DFT results

Within r2SCAN meta-GGA, Sn on Hf's site next to interstitial F in monoclinic HfO2 (space group P21/c) (charge -3) is found to have a Bader charge on a single Hf atom at 3.8 Å from the defect centre of 2.65 e and a Bader charge on a single O atom at 3.9 Å from the defect centre of -1.27 e.